## O1 P1 (space group P-3m1)
r2SCAN+rVV10 results
incompressibility: 22 GPa

## Ca14 I14 Li6 P6 S1 (space group P-3)
r2SCAN meta-GGA results
incompressibility: 30 GPa

## Ir2 Ru1 W1 (space group Cmcm)
r2SCAN meta-GGA results
incompressibility: 371 GPa

## C2 Mn2 Nb1 (space group R-3m)
r2SCAN meta-GGA results
incompressibility: 197 GPa

## Fe1 Ge2 (space group C2/m)
r2SCAN meta-GGA results
incompressibility: 76 GPa

## Br1 Ho1 O1 (space group P4/nmm)
r2SCAN+rVV10 results
incompressibility: 43 GPa

## Mn2 Nb5 O4 (space group I4/mmm)
r2SCAN meta-GGA results
incompressibility: 251 GPa

## Bi1 Nb1 O4 (space group C2221)
r2SCAN meta-GGA results
incompressibility: 26 GPa